| Crystal | Case | Theory | Nuclear quadrupole coupling constant (NQCC) of gallium-69 [MHz] | ∫(ρ↑ − ρ↓) dV over the atom's Voronoi cell [electrons] |
|---|---|---|---|---|
| gallium nitride | (Ge_Ga + Li_Ga) complex, charge 0, spin 1/2, about Cs symmetry, nucleus: Ga with 4 N at 1.94 to 1.96 Å, 4.36 Å from the atom with the most spin, mean of 2 alike | PBEsol on HSE06 geometries | 3.17 | 0.001 |